low-density a-InGaZnO4 (ρ = 5.24 g/cm³), O atom (bonded to 1 In and 2 Ga at 1.84 to 2.13 Å), defect-free, melt-quenched sample 3; r²SCAN (remark: such values missed their lab check; a learned potential made the glass); electric quadrupole coupling constant C_Q of the O-17 nucleus: 4.79 MHz; asymmetry η_Q of the quadrupole coupling tensor: 0.54